| Formula | Symmetry | Case | Method | Remark | Result |
|---|---|---|---|---|---|
| α-quartz SiO2(0001) with 9.7 geminal silanols per nm² | - | etch step (*O)2SiF2 + CH2F2(g) → (*O)SiF3 + *OCH2F (CH2F2 breaking the Si-O back bond), 1.44 nm² cell | rev-vdW-DF2//r²SCAN+rVV10 | r2SCAN+rVV10 missed its lab check on barriers; a lower path may exist | forward barrier from the adsorbed state 2.99 eV; E(TS) − E(separated reactants) 2.66 eV; energy barrier for the reverse reaction 1.20 eV |
| CH₃Br* → CH₃* + Br* on the Si-terminated Mo₃Si(110) surface | - | - | optB88-vdW//rev-vdW-DF2 | the same calculation in rev-vdW-DF2 missed its lab check | activation energy (Ea) relative to the adsorbed reactant state 0.89 eV; energy of the activated complex relative to the reactant in the gas phase 0.27 eV |
| a-GaZnO (Ga:Zn = 5:1) | - | nearest metal to an H on metal at an O vacancy holding one H (charge +1) | LAK ΔSCF on r²SCAN geometries | not checked against measurements; a learned potential made the glass; without the cell's charged background, about 0.2 eV higher per unit of positive charge; some sites include a lasting rearrangement of the glass | Ga 2p BE shift vs. the defect-free film's Ga mean (average of 6 Ga sites) 0.09 eV; Ga 2p CLS (min. of 6 Ga sites, site BE minus average Ga BE in the defect-free film) -0.14 eV; shift in Ga 2p core-electron binding energy (ΔCEBE) from the Ga average of the film without defects, maximum of 6 gallium sites 0.32 eV |
| F adsorbed on clean Mo(110), coverage 10.7 nm⁻² | - | removal of one surface atom as MoF6(g), simulation cell with a 0.84 nm² cross-section parallel to the surface | RPBE//r²SCAN+rVV10 | not checked against measurements; an upper bound | E_removal (easiest site found, any ligands from the surface) 4.78 eV |
| LaAlO₃ (perovskite) | - | (001)-oriented film under -2% biaxial strain, space group I4/mcm, pseudocubic setting with a ≤ b | PBEsol | the same calculation in PBEsol on the r2SCAN+rVV10 structure missed its lab check | ε∞ along a 4.71; clamped-ion permittivity along the b axis 4.71; optical-frequency dielectric constant for E ∥ c 4.92 |
| O(ads) on Rh(111) predosed with O to 7.6 atoms per nm² | - | 1.57 nm² of surface per periodic cell | rev-vdW-DF2 | the search may have missed a lower arrangement of the layer | minimum bond length from adsorbed-species oxygen to surface rhodium 1.97 Å |
| pristine Co(0001) | - | reaction Ru(tmm)(CO)3 → Ru(tmm)(CO)2* + CO* (Ru(tmm)(CO)3 = tricarbonyl(trimethylenemethane)ruthenium) at a full inhibitor layer of acetylacetone (enol) (bound by Hacac → C5H7O2* + ½ H2; 2.7 per nm²), less one molecule per cell,, cell footprint 1.47 nm² | r²SCAN+rVV10 | not checked against measurements; a higher saddle may lie on the way; from a constrained structure, not a true saddle | apparent barrier (transition state vs. separated reactants) -1.49 eV; activation energy Ea referenced to the adsorbed state 0.56 eV; transition-state energy difference between the inhibited and uninhibited surfaces (inhibited − uninhibited, each at its best site) 1.19 eV |
| Ta((CH3)3CN)(NH3) adsorbed on N-terminated ε-TaN(10-11) | - | - | rev-vdW-DF2 | - | length of the C–N bond in the adsorbed state 1.47 Å |
| Mo on W's site in amorphous WN | - | mean over sites | PBEsol on r²SCAN geometries | not checked against measurements; a learned potential made the glass; sites were chosen for an easy hop of the host's atom | vacancy binding energy, Eb, with a neighbouring W vacancy (positive if attractive) -0.17 eV; barrier to jump into a neighbouring W vacancy 1.08 eV; Ea(vacancy hop) − Ea(W self-hop), from barrier difference minus vacancy binding 0.05 eV |
| clean α-Al₂O₃(0001) | - | surface Al atom (bonded to 3 O, and to I of the adsorbate; 0.6 Å above the adsorbate-free surface's top heavy atom; one of 2 alike) beside reacted SiH2I2 (split into SiH (on O), H (on Al) and 2 × I (on Al)), coverage = 0.73/nm2 | PBEsol ΔSCF on r²SCAN+rVV10 geometries | its lab check passed, but had no case like this; other products may be lower | EB(Al 2p3/2) − EB(substrate Al 2p3/2) -0.36 eV |
| bcc Nb(110) / bcc Mo(110) junction | - | lowest layer listed first, strain within 2.4%, close-packed rows parallel | r2SCAN | an idealized interface | net sheet charge density of the lower Nb (Bader partitioning) 2.5 e/nm²; upper molybdenum net Bader charge per unit area -2.5 e/nm² |
| Ru(0001), with a quarter layer of O in hcp hollows (2×2) | - | C atom (bonded to O and 3 C) of intact adsorbed tBuOH, coverage 0.99 per nm² | r²SCAN ΔSCF on r²SCAN+rVV10 geometries | not checked against measurements | initial-state part of the C 1s shift (relative to C bonded to O and 3 C in gaseous tBuOH, after adding the adsorbate-free surface's work function) 1.49 eV |
| AlHBr adsorbed on Al/Sc-terminated Al3Sc(111) | - | - | rev-vdW-DF2 | - | minimum bond length from adsorbed-species aluminum to surface scandium 2.68 Å; nearest-neighbour distance from adsorbate Al to surface Al 2.69 Å; minimum bond length from adsorbed-species hydrogen to surface scandium 2.04 Å; length of the Al–Br bond in the adsorbed state 2.27 Å; length of the Al–H bond in the adsorbed state 1.68 Å |
| the gas-phase reaction Mo(PhEt)(CO)3 → Mo(CO)3 + PhEt | - | PhEt: ethylbenzene | ωB97M-V//PBE0-D3(BJ) | not checked against measurements | bond-breaking enthalpy at 298 K 270.1 kJ mol⁻¹; Gibbs energy change on reaction at 298 K and 1 bar 214 kJ mol⁻¹; Gibbs energy change on reaction at 500 K and 1 bar 174 kJ mol⁻¹; Gibbs energy change on reaction at 700 K and 1 bar 135 kJ mol⁻¹ |
| La-doped HfO₂/SiO₂ dielectric stack on the (001) surface of silicon | - | O atom (bonded to 2 Hf at 2.00 to 2.07 Å and 1 La at 2.46 Å; 0.2 Å into the amorphous HfO2 from the SiO2/HfO2 interface nearest the channel's lower face) in a stack | HSE06 | one small model of the interface | IAO partial charge on O in the ground state -0.74 e |
| amorphous multicomponent oxide with In, Ga and Zn cations in a mole ratio of 2:1:2 | - | Zn atom (bonded to 4 O at 1.86 to 2.11 Å), quenched sample no. 4, free of defects | HSE06 on r²SCAN geometries | such values missed their lab check; a learned potential made the glass | ⁶⁷Zn NMR quadrupolar coupling parameter C_Q -25.5 MHz |
| a-InGaZnO₄ | - | O atom (bonded to 1 In, 2 Ga and 1 Zn; 3.66 Å from the defect) at an O vacancy (charge +2; the missing O was bonded to 2 In and 2 Zn; nearest metals Zn at 2.1 Å, In at 2.3 Å, In at 2.4 Å, Zn at 2.6 Å and Ga at 3.2 Å) | HSE06 on r²SCAN geometries | such values missed their lab check; a learned potential made the glass | ¹⁷O QCC (C_Q) 3.29 MHz |
| isolated neutral Tc–Au diatomic system | - | minimum-energy electronic state among those found | scalar-relativistic r²SCAN | - | energy difference ΔE between the second-lowest and lowest electronic configurations found at a separation of 0.9 Å 0.20 eV; energy difference ΔE between the second-lowest and lowest electronic configurations found at a separation of 1 Å 0.56 eV; energy difference ΔE between the second-lowest and lowest electronic configurations found at a separation of 1.1 Å 0.33 eV; energy difference ΔE between the second-lowest and lowest electronic configurations found at a separation of 1.2 Å 0.03 eV; energy difference ΔE between the second-lowest and lowest electronic configurations found at a separation of 1.3 Å 0.21 eV; energy difference ΔE between the second-lowest and lowest electronic configurations found at a separation of 1.4 Å 0.28 eV |
| 4H-SiC | P6₃mc, hexagonal | vacancy–vacancy defect pair (V_Si–V_Si), Si_h–Si_k site pair, M(q = -2) = 6 μ_B, M(q = -3) = 5 μ_B, metastable state for q = -2 and for q = -3 | HSE06 | the same atoms are lower as another defect; the pair isn't bound at some charges; such values missed their lab check | full width at half maximum of the emission band at 0 K for hole capture at charge -3 0.37 eV |
| a-HfO₂ with an OH site density of 6.7 sites/nm² | - | reaction O-H* + Hf(NMe2)4 → O-Hf(NMe2)3* + HNMe2 (Hf(NMe2)4 = tetrakis(dimethylamido)hafnium) at a full inhibitor layer of methoxytrimethylsilane (bound by SiMe3(OMe) + H* → SiC3H9* + CH4O; 2.5 per nm²), less one molecule per cell,, supercell area 1.19 nm², p_gas = 10 Pa | transition-state theory on optB88-vdW//r²SCAN+rVV10 | not checked against measurements; from a constrained structure, not a true saddle; one patch of a glass that a learned potential made; with estimated vibrations | log10 of the net rate per site in s⁻¹ at 150 °C, for this reaction in the absence of competing ones 4.1; log10 of the net rate per site in s⁻¹ at 250 °C, for this reaction in the absence of competing ones 3.9; log10 of the net rate per site in s⁻¹ at 350 °C, for this reaction in the absence of competing ones 2.9 |
| (0001) surface of wurtzite CoO bearing 5.7 bridging OH groups per square nanometre, representing cobalt native oxide | - | reaction O-H* + Ru(EtCp)2 → O-Ru(EtCp)* + EtCpH (Ru(EtCp)2 = bis(ethylcyclopentadienyl)ruthenium) at a full inhibitor layer of acetylacetone (enol) (bound by Hacac + OH* → C5H7O2* + H2O; 2.8 per nm²), cell footprint 1.40 nm² | r²SCAN+rVV10 | an unconfirmed saddle; other bonds change too | H–C distance between the reacting atoms in the transition state 1.46 Å; Ru–O distance between the reacting atoms in the transition state 2.06 Å; O–H distance between the reacting atoms in the transition state 1.25 Å; minimum reacting Ru-C separation at the transition state among 5 3.67 Å; rTS(Ru–C), longest of 5 reacting contacts 5.15 Å |
| O vacancy with 2 of its neighboring O swapped for 2 N, near the a-HfO₂/a-InGa₃Zn₂O₈ interface | - | in the amorphous HfO₂, 0.2 Å away from interface 1 | TASK | one site in one model; shallow levels aren't counted; includes a wider rearrangement of the stack; the defect moves or rebonds away from this site; a nearby site is lower; a lower state of another sort isn't counted | energetically favored charge state with the Fermi level at the top of the valence band of amorphous InGa₃Zn₂O₈ 4 e; q(EF = E_CBM), a-InGa₃Zn₂O₈ 0.00 e |
| Cl-covered Ge(111) | - | reaction H2(g) + Cl* → H* + HCl(g) (exchange with a surface group; the two bonds swap partners) at a surface Ge atom, 1.25 nm² cell | r²SCAN+rVV10 | not checked against measurements | ΔE_ads before reaction (negative if bound) -0.02 eV; reaction energy ΔE, separated reactants → separated products 0.54 eV; ΔE_rxn from the separated reactants to the adsorbed products, prior to desorption 0.35 eV; E_des (product) 0.19 eV |
| Y/F co-substituted polar orthorhombic HfO₂, Y at 12.5% of the cation sublattice and F at 6.25% of the anion sublattice | - | relaxed lattice parameters and positions (zero stress), one Hf₂₈Y₄O₆₀F₄ SQS, no configurational averaging | HSE06 | not checked against measurements | calculated band gap Eg (counting any defect levels) 6.07 eV |